According to rev-vdW-DF2, Me-amd* + CH₃OH* → HMe-amd* + CH₃O* on the Ru(101̄1) surface (HMe-amd: N,N'-dimethylacetamidine, Me-amd: N,N'-dimethylacetamidinate) (remark: this method missed its lab check) has an activation barrier from the separately adsorbed reactants of 0.37 eV.

At the r2SCAN+rVV10//rev-vdW-DF2 level, the reaction N₂H₄* + Br* → NH₂NH* + HBr* on the Mo(321) surface (remark: the same calculation in rev-vdW-DF2 missed its lab check; a lower path, on which other bonds change too, may exist) shows an activation barrier from the separately adsorbed reactants of 2.21 eV.